rev-vdW-DF2 run on IrCl(CO)3 adsorbed on Al/Ir-terminated IrAl(110) precovered with 15.6 Ir per nm², 1.02 nm² cell (remark: it may split as it lands) finished: shortest Ir(adsorbate)–Ir(surface) bond length = 2.64 Å, nearest-neighbour C_ads–Ir_surf distance = 1.97 Å, nearest-neighbour Cl_ads–Ir_surf distance = 2.42 Å, r_max(Ir–C), adsorbate-internal bonds = 2.12 Å, r_max(C–O), adsorbate-internal bonds = 1.18 Å, adsorbate Ir–Cl bond length = 2.54 Å
r²SCAN ΔSCF on r²SCAN+rVV10 geometries run on a-SiO2 (4.1 OH/nm²), C atom (in C3H7O2V; bonded to 3 H and C; one of 2 alike) of the adsorbed product of the step O-H* + O-VO(OiPr)2* → (O)2VO(OiPr)* + iPrOH (earlier: VO(OiPr)3 binds at O-H and loses OiPr as iPrOH), coverage 0.69 per nm² (remark: not checked against measurements; one small patch, and a learned potential made the glass; the surface is metastable, as it has a lower form; the product may have lower forms) finished: core-level C 1s binding-energy shift (relative to C bonded to 3 H and C in gaseous VO(OiPr)3) = 0.14 eV, initial-state part of the C 1s shift (relative to C bonded to 3 H and C in gaseous VO(OiPr)3) = 0.61 eV, final-state (screening) part of the C 1s shift (relative to C bonded to 3 H and C in gaseous VO(OiPr)3) = -0.47 eV
DFT-LDA run on wurtzite GaN with Fe on 4.17% of the cation sites, stress-free, one quasi-random Ga46Fe2N48 cell (remark: the same calculation in HSE06 missed its lab check) finished: calculated electronic band gap (counting any defect levels) = 0.8 eV
PBEsol on HSE06 geometries run on sapphire (Al2O3), Hf_{Al}–V_{Al} center, charge +1, spin 3/2, about C1 symmetry, nucleus: Hf with 6 O at 1.92 to 2.25 Å, part of the defect, 4.34 Å from the atom with the most spin (remark: the ground state is unsure; the isotropic part lacks core polarization) finished: isotropic hyperfine coupling constant of ¹⁷⁷Hf = -0.68 MHz, ¹⁷⁷Hf anisotropic hyperfine parameter b (A∥ = a + 2b) = 0.33 MHz